Computed values

With DFT-PBEsol, we obtain for the neutral V_Nb defect (12-fold site) in Nb4Ru5Ir [#2] (30-atom cell) a near-Fermi-level density of states (DOS, window half-width ≈ 0.4 eV) of 0.751 states/eV per atom. With r²SCAN+rVV10, we obtain for a neutral Cu vacancy (site 2 of 2) in La4Cu3S4O4 [Fmm2] (30-atom cell) a near-Fermi-level density of states (DOS, window half-width ≈ 0.4 eV) of 0.461 states/eV per atom. Calculations on B2 TiRu [Pm-3m] with DFT-PBEsol yield a near-Fermi-level density of states (DOS, window half-width ≈ 0.4 eV) of 0.291 states/eV per atom. Calculations on La2PtAuZn4 [#38] with TM yield a near-Fermi-level density of states (DOS, window half-width ≈ 0.4 eV) of 0.578 states/eV per atom. With hybrid DFT (HSE06), we obtain for the neutral V_Hf defect in Hf2AgZn2 [#127] (30-atom cell) a near-Fermi-level density of states (DOS, window half-width ≈ 0.4 eV) of 0.522 states/eV per atom. With DFT (LDA), we obtain for VMo2O8 [#164] a near-Fermi-level density of states (DOS, window half-width ≈ 0.4 eV) of 0.313 states/eV per atom, a spin polarisation near the Fermi level of 51.87 % and a maximum local spin moment of 0.647 Bohr magnetons. With hybrid DFT (HSE06), we obtain for the neutral V_Pd defect (site 2 of 2) in PtPd4Cu3 [#51] (32-atom cell) a near-Fermi-level density of states (DOS, window half-width ≈ 0.4 eV) of 0.487 states/eV per atom. With hybrid DFT (HSE06), we obtain for the B_N defect in Ti4SnSiN2 [#187] (1 in 8) a near-Fermi-level density of states (DOS, window half-width ≈ 0.4 eV) of 0.403 states/eV per atom. Calculations on the neutral V_Zr defect in ZrAu6Ag [#12] (32-atom cell) with DFT-PBEsol yield a near-Fermi-level density of states (DOS, window half-width ≈ 0.4 eV) of 0.408 states/eV per atom. Calculations on the I_Te defect in Ir2AuTe4 [#227] (1 in 32) with BEEF-vdW yield a near-Fermi-level density of states (DOS, window half-width ≈ 0.4 eV) of 0.369 states/eV per atom. Calculations on the Ag_Cu defect in Cu2CdGeSe2Te2 [#42] (12.5% Ag) with DFT (r2SCAN) yield a near-Fermi-level density of states (DOS, window half-width ≈ 0.4 eV) of 0.108 states/eV per atom. With BEEF-vdW, we obtain for Ge substituting for As (4-fold site) in CaPdAs2 [P21/m] (1 in 16) a near-Fermi-level density of states (DOS, window half-width ≈ 0.4 eV) of 0.358 states/eV per atom. With DFT (LDA), we obtain for a neutral As interstitial in In3PAs2 [P-3m1] (24-atom cell) (remark: doubtful: a label or description may not fit the structure that was computed) a near-Fermi-level density of states (DOS, window half-width ≈ 0.4 eV) of 0.391 states/eV per atom. Calculations on the La_Sr defect in orthorhombic SrCuO2 (1 in 8) with r²SCAN+SOC yield a near-Fermi-level density of states (DOS, window half-width ≈ 0.4 eV) of 0.220 states/eV per atom. Calculations on Mg8Pt2Ni [#12] with WC yield a near-Fermi-level density of states (DOS, window half-width ≈ 0.4 eV) of 0.384 states/eV per atom. With rev-vdW-DF2, we obtain for delafossite PdCoO2 a near-Fermi-level density of states (DOS, window half-width ≈ 0.4 eV) of 0.307 states/eV per atom. Calculations on the neutral Zn_Al defect in CaZnAl [#12] (36-atom cell) with vdW-DF2 yield a near-Fermi-level density of states (DOS, window half-width ≈ 0.4 eV) of 0.498 states/eV per atom. With r²SCAN+SOC, we obtain for the neutral V_As defect (8-fold site) in Ti2SiAs3 [#115] (48-atom cell) a near-Fermi-level density of states (DOS, window half-width ≈ 0.4 eV) of 0.340 states/eV per atom. Calculations on the neutral V_O defect (next to 1 Fe) in K2TiFeO6 [#99] (40-atom cell) with hybrid DFT (HSE06) yield a near-Fermi-level density of states (DOS, window half-width ≈ 0.4 eV) of 0.126 states/eV per atom, a spin polarisation near the Fermi level of 42.39 %, a total magnetic moment per cell of 13.08 Bohr magnetons and a maximum local spin moment of 3.787 Bohr magnetons. Calculations on Mo2CuAl9 [#149] with hybrid DFT (HSE06) yield a near-Fermi-level density of states (DOS, window half-width ≈ 0.4 eV) of 0.395 states/eV per atom. Calculations on AlIn4P3Sb2 [Imm2] with DFT-PBEsol yield a near-Fermi-level density of states (DOS, window half-width ≈ 0.4 eV) of 0.030 states/eV per atom and a mixing energy relative to In5P3Sb2 and Al5P3Sb2 in the Imm2 structure of -4.711 meV atom⁻¹. Calculations on a neutral Co vacancy (site 3 of 4) in Zr3Co8Ni [Cm] (36-atom cell) with DFT-PBEsol (remark: doubtful: it relaxed to a cell whose proportions differ from the given one's by over 8%) yield a near-Fermi-level density of states (DOS, window half-width ≈ 0.4 eV) of 1.353 states/eV per atom, a spin polarisation near the Fermi level of -37.59 %, a total magnetic moment per cell of 16.45 Bohr magnetons and a maximum local spin moment of 1.105 Bohr magnetons. Calculations on the S_Se defect in YBiSe [#129] (12.5% S) with DFT (r2SCAN) (remark: doubtful: the k-mesh, or the interpolation on it, may be too coarse) yield a near-Fermi-level density of states (DOS, window half-width ≈ 0.4 eV) of 0.100 states/eV per atom. Calculations on rhombohedral LaCuO3 with DFT (r2SCAN) yield a near-Fermi-level density of states (DOS, window half-width ≈ 0.4 eV) of 0.248 states/eV per atom. Calculations on Y2AuZn [#123] with HSEsol yield a near-Fermi-level density of states (DOS, window half-width ≈ 0.4 eV) of 0.495 states/eV per atom. Calculations on the W_In defect in rocksalt indium monoselenide (1 in 16) with DFT (r2SCAN) yield a near-Fermi-level density of states (DOS, window half-width ≈ 0.4 eV) of 0.368 states/eV per atom. With hybrid DFT (HSE06), we obtain for the Hf_Lu defect in LuPt2Si2 [#129] (1 in 8) a near-Fermi-level density of states (DOS, window half-width ≈ 0.4 eV) of 0.360 states/eV per atom. Calculations on the Cd_Mg defect (next to 1 Ca and 11 Mg) in CaMg8 [#139] (1 in 24) with hybrid DFT (HSE06) yield a near-Fermi-level density of states (DOS, window half-width ≈ 0.4 eV) of 0.413 states/eV per atom. Calculations on Ba3Sr2Al5Sn [#187] with DFT (r2SCAN) yield a near-Fermi-level density of states (DOS, window half-width ≈ 0.4 eV) of 0.405 states/eV per atom. Calculations on the neutral N_i defect in Hf4TiCrC4 [#12] (30-atom cell) with DFT-PBEsol yield a near-Fermi-level density of states (DOS, window half-width ≈ 0.4 eV) of 0.476 states/eV per atom. With hybrid DFT (HSE06), we obtain for Ti substituting for V (site 3 of 3) in HfV3In2C2 [P3m1] (1 in 12) a near-Fermi-level density of states (DOS, window half-width ≈ 0.4 eV) of 0.418 states/eV per atom. Calculations on the neutral Zn_Y defect (14-fold site) in Y5Zn2Bi [#140] (32-atom cell) with DFT-PBEsol yield a near-Fermi-level density of states (DOS, window half-width ≈ 0.4 eV) of 0.849 states/eV per atom.